We ran HSE on Ba3Y (Cmmm, no. 65) and found that its energy of formation is 0.20 eV/atom. When WTiMoS6 (P3m1, no. 156) is calculated with GGA-PBEsol (remark: doubtful: it includes the strain energy of another functional's geometry), the energy of formation is -1.10 eV/atom. When MgTiZn (P4/nmm, no. 129) is calculated with MACE-MPA-0 (machine-learned potential) (remark: doubtful: it relaxed to a cell whose proportions differ from the given one's by over 8%), the energy of formation is -0.11 eV/atom. When Pd7Ga (Fm-3m, no. 225) is calculated with rev-vdW-DF2 (remark: doubtful: it includes the strain energy of another functional's geometry), the energy of formation is -0.22 eV/atom. When In6P3As2Sb (P3m1) is calculated with GGA-PBEsol, the energy of formation is -0.15 eV/atom. When Ag2ZnPbTe4 (I-4, no. 82) is calculated with N12, the energy of formation is -0.11 eV/atom. We ran PET-OMAD-S (machine-learned potential) on Mg2AgGaTe4 (I-42m, no. 121) and found that its energy of formation is -0.51 eV/atom. When LaAg4In (F-43m, no. 216) is calculated with MACE-MPA-0 (machine-learned potential), the energy of formation is -0.27 eV/atom. When LiZn3 (P6_3/mmc, no. 194) is calculated with r²SCAN, the energy of formation is -0.16 eV/atom. We ran GAM on Pt5Ga (Cmmm, no. 65) and found that its energy of formation is -0.36 eV/atom. When CuTeF6 (Fm-3m, no. 225) is calculated with GGA-PBEsol, the energy of formation is -1.83 eV/atom. When Nb6NiGa (Pm-3, no. 200) is calculated with PET-OMat-S (machine-learned potential), the energy of formation is -0.13 eV/atom.